Simulation summary

BiSb5Se6Te3 in Cm, No. 8; HSE06+D3(BJ); computed band gap: 0.78 eV
MgPb4S4Se in C2/m, (110) surface, 11.6 Å film; DFT (PBEsol); electron affinity: 3.49 eV
PbGe2F6 in C2/m, No. 12, (010)-oriented surface, 13.9 Å film; HISS+SOC (remark: doubtful: it includes the strain energy of another functional's geometry); surface energy: -0.02 J/m²
BiZnTi6 in P-6m2, No. 187, Pb_Bi center, 1 in 6; optB88-vdW (remark: doubtful: the average over energy may be far from the value at the Fermi level itself, and can even change the other way); density of states within about 0.4 eV of the Fermi level: 1.225 states/eV per atom
PtSn2Hf2Se10, As_Se center (site 3 of 10) in a sheet, 5% As; DFT (PBEsol) (remark: doubtful); net spin moment of the cell: 0.255 μB; largest spin moment on one atom: 0.034 μB
InSb-IV in Cmcm, No. 63, Cu_In center (site 2 of 2), 1 in 12; MACE-MPA-0 (machine-learned potential); substitution energy: 0.79 eV
CaSr2Ba3 in Cmmm, No. 65, (100)-oriented surface, 16.6 Å film; PET-OMAD-S (machine-learned potential); surface energy: 0.25 J/m²
Ga4YMg2 in C2/c, No. 15, (001)-oriented surface, 8.7 Å film; DFT (r2SCAN); work function: 3.87 eV
wolframite-type TaScO4; hybrid DFT (HSE06); computed band gap: 5.83 eV
Al5Rh2 in P6_3/mmc, No. 194; DFT (PBEsol); density of states within about 0.4 eV of the Fermi level: 0.175 states/eV per atom
Sn2O3, Sb_Sn center (6-fold site) in a sheet, 1 in 12; WC (remark: doubtful); ionization energy: 4.25 eV
Zn8Ir in I4/mmm, No. 139, (100)-oriented surface, 8.1 Å film; DFT (r2SCAN); surface energy: 1.00 J/m²
Pt5RhTa6 in Immm, No. 71; DFT (r2SCAN); lattice constant a: 3.969 Å; lattice constant b: 8.138 Å; lattice constant c: 11.91 Å; density: 18.69 g/cm³; mean distance to the nearest neighbour: 2.803 Å; shortest distance between two atoms: 2.799 Å
Ta2Hf3S5Se5 in P3m1, No. 156; DFT (r2SCAN); density of states within about 0.4 eV of the Fermi level: 0.308 states/eV per atom
BiAg5Mg4 in P4/mmm, No. 123, (110)-oriented surface, 9.5 Å film; PET-OMat-S (machine-learned potential); surface energy: 0.67 J/m²
Pt10TiZr in C2/m, No. 12; DFT (PBEsol); computed band gap: 0.00 eV
C11b Cr2Al in I4/mmm, Ir substituting for Al, 1 in 9; r²SCAN-L; substitution energy: 0.44 eV
Nb2CN in P-6m2, No. 187, neutral C_N center, 32-atom cell; DFT (PBEsol); density of states within about 0.4 eV of the Fermi level: 0.408 states/eV per atom
Cu2CrSiSe4 in Fmm2; DFT (r2SCAN); magnetic moment: 0.50 μB per atom
Ag2Al in P21/m, (010) surface, 10.4 Å film; DFT (r2SCAN); work function: 4.11 eV
Al7Ba2Ge in P-4m2, No. 115, neutral C_i center, 40-atom cell, from the pure elements; mBEEF (remark: doubtful: it includes the strain energy of another functional's geometry); formation energy: 0.85 eV
Mo2BaF8 in Immm, No. 71, (010)-oriented surface, 12.5 Å film; DFT (r2SCAN) (remark: not the ground state); ionization energy: 5.46 eV
Ra2SrPtO6 in Fm-3m, (110) surface, 6.1 Å film; mBEEF; computed band gap: 0.00 eV
YAsTe in Pnma, No. 62, (001)-oriented surface, 8.0 Å film; BEEF-vdW; work function: 5.01 eV